We ran DFT (r2SCAN) on pyrochlore Sn2Lu2O7 (remark: without LO-TO splitting) and found that its highest optical phonon frequency at Γ is 764 cm^-1.
When Bi8PdGe7Se20 (space group Cm) is calculated with r²SCAN+rVV10, the volumetric mass density is 6.92 g/cm^3, the energy above the lowest-energy combination of other phases is 75 meV/atom and the cohesive energy Ec is 3.28 eV atom⁻¹.
When the P_Mo defect in Mo5Cu4O17 (space group P-1, No. 2) is calculated with r²SCAN, against HSE06's band edges, the acceptor ionization energy is 0.35 eV and the distance of the deepest charge transition level from the closer band edge is 0.35 eV.
When Sr5Ge3(001) surface (space group I4/mcm, No. 140) is calculated with r²SCAN+rVV10, the surface energy γ is 0.84 J/m².